1. baddeleyite-type hafnium oxide, iron atom occupying a hafnium lattice site, charge -2, spin 2, about C1 symmetry, nucleus: Hf with 7 O at 1.96 to 2.29 Å, 3.85 Å from the atom with the most spin: r2SCAN on HSE06 geometries (remark: hardly checked against measurements for such a metal; the isotropic part lacks core polarization) isotropic component of the ¹⁷⁷Hf hyperfine tensor 3.06 MHz, axial hyperfine constant b of hafnium-177 with A∥ = a + 2b 0.16 MHz